First-principles data

Calculations on an O atom (bonded to 1 Ga and 2 Zn; 2.37 Å from the defect) at an O vacancy holding one H (charge +1; as H on metal; the missing O was bonded to 2 Ga and 2 Zn; nearest metals Ga at 1.7 Å, Ga at 2.2 Å, Zn at 2.5 Å, Zn at 2.5 Å and Zn at 2.9 Å) in amorphous Ga-Zn mixed oxide with a molar Ga-to-Zn ratio of 2:1 with r2SCAN meta-GGA (remark: such values missed their lab check; a learned potential made the glass) yield an oxygen-17 quadrupolar coupling C_Q of 5.34 MHz and a quadrupolar asymmetry parameter η$_Q$ of 0.17.
Calculations on the reaction Ge-H* + MgCp2 → Ge-C5H5* + MgH(C5H5) (ligand's swap with surface hydrogen) on Ge(100)-(2×1)-H with singly H-terminated dimer atoms (surface cell area 1.28 nm²) with HSE06-D3(BJ)//r2SCAN+rVV10 (remark: not checked against measurements; no saddle was found) yield an activation barrier relative to the adsorbed state of 1.82 eV and an overall energy barrier including desorption (largest rise from any state to a later one) of 1.82 eV.
With DFT (PBEsol), we obtain for silicon-doped Hf$_{0.75}$Zr$_{0.25}$O$_2$ in the polar Pca2_1 phase, Si on 6.25% of cation sites (unstressed, disorder represented by a single Hf$_{23}$Zr$_7$Si$_2$O$_{64}$ quasirandom cell) an average clamped static dielectric constant of 25.9, a static k value along the long a-axis at fixed strain of 20.1, a static dielectric tensor component ε$_{22}$ at constant strain of 29.0 and a static dielectric constant along the polar c axis at fixed strain of 28.7.
With DFT (PBEsol), we obtain for the band of the bend of OH bonded to Si and Sn (one mode per cell) at the reacting site after the step Sn-O-H* + HfCl4 → Sn-O-HfCl3* + HCl (earlier: SnCl4 binds at O-H and loses Cl as HCl, then H2O replaces the grafted group's Cl with OH, releasing HCl (three times)) on α-cristobalite SiO$_2$(101) with a single-silanol density of 4.9 nm⁻² (1.6 nm² supercell) (remark: not checked against measurements; the product may have lower forms) an absolute IR intensity A per cell (E-field perpendicular to the surface) of 110 km/mol.
With TASK, we obtain for an O vacancy with 2 N in place of 2 O beside it near the interface of amorphous Al2O3 on ZnO(11-20) (0.5 Å into the a-Al$_2$O$_3$ from interface 1) (remark: one site in one model; the same calculation in HSE06 missed its lab check) an ε(+1/0) − E$_{VBM}$, ZnO of 1.37 eV.
With r2SCAN on HSE06 geometries, we obtain for a C–vacancy defect pair (CAl–VAl) in alpha-Al$_2$O$_3$ [R$\bar{3}$c, #167] (charge +1, spin 3/2, about C1 symmetry, nucleus: O with 3 Al at 1.87 to 1.94 Å, 9.38 Å from the atom with the most spin, mean of 2 alike) (remark: a state with opposed spins is lower; the ground state is unsure; in a test radical the isotropic part was over 25% off the all-electron value) an a$_{iso}$(¹⁷O) of -29.1 MHz and a ¹⁷O dipolar hyperfine coupling T (A∥ = a$_{iso}$ + 2T) of -35.9 MHz.
With ωB97M-V/SMD//B3LYP-D4, we obtain for the second intermediate in the aqueous cleavage of the Ga-P bond of Ga(OH)2(H2O)-PH2 (a cluster model of GaP) by HF (1 further explicit water, etchant at 1 mol/L, a path on which the metal first binds the new group; at this point: with the bond whole and a new group other than water on the metal) a Wiberg bond index (WBI) for the Ga-P bond to the departing group of 0.48, a leaving P atom charge (IAO) of 0.25 e and a Wiberg bond index of the newly formed Ga–F bond of 0.52.
With HSE06 hybrid DFT, we obtain for a vacant Ge site near the boundary between GeO$_2$ and a Ge(001) substrate (5.1 Å into Ge from interface 1, 4-fold Ge-coordinated site) (remark: one site in one model; one charge is only metastable; not converged with the cell's size; this method missed its lab check) an energy of the +1/0 charge transition level above the valence-band maximum of germanium of -0.39 eV, a (+1/0) charge transition level below the CBM of Ge of 1.05 eV, a (+1/0) charge transition level above the a-GeO$_2$ VBM of 3.15 eV, a thermodynamic transition level (+1/0), energy below the conduction band minimum of amorphous GeO$_2$ of 2.04 eV, an energy of the -2/-3 charge transition level above the valence-band maximum of germanium of 0.79 eV and a (-2/-3) charge transition level below the CBM of Ge of -0.13 eV.
Calculations on substitutional Mn on the Hf site (MnHf) in hafnon (HfSiO$_4$) (charge +1, spin 2, about Cs symmetry, nucleus: Si with 4 O at 1.59 to 1.64 Å, 2.64 Å from the atom with the most spin) with DD-PBE0 on HSE06 geometries (remark: the ground state is unsure) yield an integrated spin magnetization in the atom's Voronoi volume of 0.004 electrons.
With r2SCAN-D4/SMD//B3LYP-D4, we obtain for the aqueous cleavage of the Si-O bond of Si-OH at a corner of the cube Si8O12, whose other corners bear H (a cluster model of SiO2) by F⁻ (3 further explicit waters, etchant at 1 mol/L, associative path) (remark: this method missed its lab check) a relative Gibbs energy of the pre-reactive complex (25 °C, separated reactants as zero) of 11.4 kJ/mol, a ΔG of TS1 for Si-F bond formation at 25 °C with respect to the separate reactants of 42.0 kJ/mol, a free energy of the adduct intermediate relative to the isolated reactants at 25 °C of 22.0 kJ/mol, a ΔG$_{TS2}$ relative to the free reactants (Si-O breaking, T = 25 °C) of 99.5 kJ/mol and a relative free energy of the product complex (PC) at 25 °C, with the sum of the isolated reactants set to zero of 86.1 kJ/mol.
Calculations on Sn at the Σ13 (31-40)[0001] symmetric tilt grain boundary in hcp Ru (one solute atom per 0.83 nm²) with DFT (PBEsol) (remark: only its sign in r2SCAN was checked against measurements) yield a free-surface minus interface segregation energy per solute atom (Rice-Wang, negative = embrittling), with the most stable site on either fracture surface of -1.91 eV.
Calculations on the etch step CCl4(g) → CCl3 (on 1 Sr) + Cl (on 2 Sr), where the CCl3 is held only through its Cl, with no bond from its C to the surface (CCl4 breaking its C-Cl bond) on bare tetragonal SrTiO3(001), SrO-ended (1.21 nm² cell) with r2SCAN+rVV10 (remark: the path was followed in a higher electronic state) yield a zero-point correction to ΔE$_r$, infinitely separated reactants to product of -0.02 eV.
Calculations on Hf on Al's site next to Si on Al's site in wurtzite AlN [P63mc] (in its lowest form at each charge) with HSE06 hybrid DFT (remark: its two charges lie on unlike sites or axes; not checked against measurements) yield a thermodynamic transition level ε(0/-1) relative to the valence band maximum at a hydrostatic volumetric strain of -1.5% of 4.987 eV, a thermodynamic transition level ε(0/-1) relative to the valence band maximum at a hydrostatic volumetric strain of +1.5% of 4.812 eV, a Fermi level above E$_V$ at which the stable charge state changes between 0 and -1, with -2% biaxial strain in the (001) plane of 5.201 eV, a Fermi level above E$_V$ at which the stable charge state changes between 0 and -1, with +2% biaxial strain in the (001) plane of 4.639 eV, a Fermi level above E$_V$ at which the stable charge state changes between 0 and -1, for the lowest-energy defect orientation at -1% strain under uniaxial stress along [100] of 4.979 eV and a Fermi level above E$_V$ at which the stable charge state changes between 0 and -1, for the lowest-energy defect orientation at +1% strain under uniaxial stress along [100] of 4.864 eV.
Calculations on an O atom (bonded to 2 In and 2 Zn; 2.92 Å from the defect) at an O vacancy (charge +2; the missing O was bonded to 2 In, 1 Ga and 1 Zn; nearest metals Zn at 2.0 Å, Ga at 2.5 Å, In at 2.6 Å, In at 2.7 Å and Ga at 2.8 Å) in amorphous In-Ga-Zn oxide (In:Ga:Zn = 2:1:2) with HSE06 on r2SCAN geometries (remark: such values missed their lab check; a learned potential made the glass) yield an oxygen-17 quadrupolar coupling C_Q of -2.41 MHz.
With r2SCAN+rVV10, we obtain for a free-standing (101) film of 8 cation layers cut from polar orthorhombic (Pca21) Hf0.5Zr0.5O2 (polar axis c, Hf and Zr in alternate planes, with 1 × (O replaced by N on the positive face and H⁺ added on the negative face) per 37 Å² cell) (remark: not checked against measurements; sensitive to the arrangement of H) an electron potential energy in vacuum outside the positive polar surface minus that outside the negative one of 0.75 eV.
Calculations on dissolved Ru in Ti [P63/mmc] with optB86b-vdW on r2SCAN geometries (remark: the same calculation in r2SCAN missed its lab check on differences between solutes; this route is in doubt) yield an equilibrium vacancy-mechanism diffusion activation energy Q, measured from its lowest-energy site of 2.60 eV.
With rev-vdW-DF2, we obtain for the reaction Ir(EtCp)(chd)* → Ir(cyclo[CH2CHCHCHCHCH])(EtCp)* + H* on Ir(111) precovered with 5.6 CO per nm² (1.61 nm² cell, chd: 1,3-cyclohexadiene) (remark: this method missed its lab check on clean surfaces' barriers; any barrier to entering the layer is left out) a transition-state energy referenced to the vapour-phase reactant of -0.63 eV.
With rev-vdW-DF2, we obtain for an ordered monolayer of the amine C8H19N (R-NH2 → RNH2*, R = octyl) on clean NiAl(110) (1-molecule cell, 4.33 molecules/nm²) (remark: this kind of calculation missed its lab check; such changes were mostly too negative) a work function shift relative to the uncoated surface of -2.92 eV.
With r2SCAN meta-GGA, we obtain for an O atom (bonded to 2 In and 2 Ga; 3.37 Å from the defect) at an O vacancy (charge 0; the missing O was bonded to 2 In and 1 Ga; nearest metals Ga at 1.5 Å, In at 1.9 Å, In at 2.4 Å, In at 3.2 Å and Ga at 3.3 Å) in amorphous In-Ga mixed oxide with a molar In-to-Ga ratio of 2:1 (remark: not checked against measurements; a learned potential made the glass; with the core hole its sign may differ) an initial-state ΔBE(O 1s) vs. the O mean in the defect-free film of 0.12 eV and an initial-state O 1s core-level binding energy shift relative to the same atom in the defect-free structure of 0.06 eV.
With ωB97M-V//r2SCAN+rVV10, we obtain for adsorbed SiH$_2$I$_2$ on rutile TiO$_2$(110) after chlorination to 2.6 terminal plus 2.6 bridging Cl per nm² (not dissociated, surface concentration 0.87E14 cm-2) (remark: not checked against measurements; depends on the slab's thickness) an adsorption energy (negative if bound) of -0.93 eV.
Calculations on aqueous [Ga(C6H6NO6)(H2O)2] (octahedral, singlet, ligand bound by 1 amine N and 3 carboxyl O; ligand, in any protonation state: nitrilotriacetate) with ωB97M-V/SMD//B3LYP-D4 with no outer waters yield a Ga charge in Knizia's intrinsic atomic orbital scheme of 1.30 e, an intrinsic atomic orbital charge on the nitrilotriacetate ligand of -1.77 e, a mean q$_{IAO}$ per H₂O ligand of 0.24 e and a maximum hydrogen IAO charge of 0.455 e.
Calculations on the reaction SiFI2* → SiI2* + F* on Si-terminated ZrSi2(021) (axes c < a < b) with RPBE//rev-vdW-DF2 (remark: not checked against measurements) yield a ΔE$_r$ (each adsorbed species calculated separately) of -0.28 eV.
With r2SCAN meta-GGA, we obtain for an O atom (bonded to 1 In and 3 Zn; 2.84 Å from the defect) at an O vacancy (charge +2; the missing O was bonded to 2 In and 2 Zn; nearest metals In at 2.4 Å, In at 2.5 Å, Zn at 2.5 Å, Zn at 2.9 Å and Zn at 2.9 Å) in amorphous In-Zn oxide (In:Zn = 1:3) (remark: such values missed their lab check; a learned potential made the glass; the sign means little, as η is near 1) an oxygen-17 quadrupolar coupling C_Q of 3.20 MHz and a quadrupolar asymmetry parameter η$_Q$ of 0.93.
Calculations on vacancy-mediated Au diffusion in NbAl$_3$ [I4/mmm, #139] (on the Al sublattice, in a pair with one Al vacancy) with RPBE on r2SCAN geometries (remark: the same calculation in r2SCAN missed its lab check) yield a Q at fixed vacancy concentration of 1.62 eV.
With r2SCAN with half a core hole, we obtain for an O atom (neighbours Zn at 2.02 Å (which has 4 O), Zn at 2.06 Å (4 O), Zn at 2.08 Å (4 O), In at 2.13 Å (5 O); 2.32 Å from the defect) at an O vacancy (charge +2; the missing O was bonded to 3 In and 2 Zn; nearest metals Zn at 2.2 Å, In at 2.4 Å, In at 2.4 Å, Zn at 2.4 Å and In at 2.6 Å) in amorphous In-Zn mixed oxide with a molar In-to-Zn ratio of 1:2 (smeared by 1 eV, energy axis anchored to the peak position measured for ZnO) (remark: not checked against measurements; a learned potential made the glass) an O K-edge σ$_{abs}$ at peak 1 of 3 of 1.33 Mb, an absolute height of the 2nd of 3 peaks in the oxygen K-edge absorption spectrum of 0.79 Mb and a maximum cross-section of the 3rd of 3 peaks in the O K-edge absorption spectrum of 0.64 Mb.
Calculations on Ti on Ga's site in CuAu-I ordered InGaAs2 [P-4m2] (net spin 0 μB at charge +1 and 1 μB at charge 0) with HSE06 hybrid DFT (remark: such values missed their lab check) yield a full width at half maximum of the emission band at 0 K for electron capture at charge +1 of 0.14 eV.
With RPBE//rev-vdW-DF2, we obtain for the reaction Cu(hfac)(cod)(g) + 3/2 [AlI3]2(g) + 7/2 H2(g) → CuAl2(s) + Al(hfac)I2(g) + cod(g) + 7 HI(g) (cod: 1,5-cyclooctadiene, hfac: hexafluoroacetylacetonate) (remark: this method missed its lab check, putting depositions too far uphill) a ZPE-uncorrected reaction energy (electronic energies only) of 4.90 eV, a thermodynamic driving force as ΔG of reaction at 200 °C, each gas at 1 bar of 2.45 eV, a thermodynamic driving force as ΔG of reaction at 300 °C, each gas at 1 bar of 2.00 eV and a thermodynamic driving force as ΔG of reaction at 400 °C, each gas at 1 bar of 1.55 eV.
Calculations on substitutional P on the O site (PO) in beta-Ga$_2$O$_3$ [C2/m, #12] (O site with Ga coordination number 3 and average bond distance 1.91 Å, supercell moment 0 μB for charge +3, 1 μB for charge +2, metastable atomic arrangement for charge +3) with DD-r2SCAN (remark: it has rearranged away from the named sites; a lower electronic state was found; one charge is never the lowest (negative U); other motions may carry the capture; one vibration describes it poorly; the host also self-traps holes; from an extrapolated curve; such barriers missed their lab check, and real ones can be far lower) yield a Marcus barrier for valence-band hole capture by the +2 charge state of 0.12 eV.
With PBE0-D3(BJ), we obtain for gaseous [IrCl(CO)2]2 a total dipole moment of 0.05 D.
Calculations on *N<sub>2</sub>H<sub>4</sub> → *NH<sub>2</sub>NH + *H on Mo(110) predosed with chlorine to 5.3 atoms nm⁻² (surface cell area 1.12 nm²) with RPBE//rev-vdW-DF2 (remark: the layer rearranges into a higher form than its reference, and a lower one may exist; any barrier to entering the layer is left out) yield a transition-state energy referenced to the vapour-phase reactant of 0.27 eV.
Calculations on an MFM capacitor at V = 0 (film: Pca21 Hf$_{0.5}$Zr$_{0.5}$O$_2$ (001), both electrodes: Cu (111)) (single-domain ordered-alloy film of 8 cation layers, abrupt interfaces, fcc-Cu coherently strained to the film, cubic fluorite as the polarization reference) with LDA on r2SCAN+rVV10 geometries (remark: not checked against measurements) yield an out-of-plane electric field E$_z$ inside the film (negative if antiparallel to P) of 4.6 MV/cm.
With r2SCAN+rVV10, we obtain for a free-standing (101) film of 6 cation layers cut from anatase (I41/amd) TiO2 (2×1 cell, bare, doped with 2 In for Ti and 1 O vacancy per 39 Å² cell, dopants in the outermost cation layer) (remark: not checked against measurements) a solution energy (taking up bixbyite In2O3 and giving off rutile TiO2) of 1.173 eV per In and an E$_{vac}$ offset change vs. undoped film (dopant-side face − far face) of -0.59 eV.